Simulation summary

## Y2CF2 in P-3m1
r²SCAN results
mass-specific isochoric heat capacity at 298 K: 0.467 J/g·K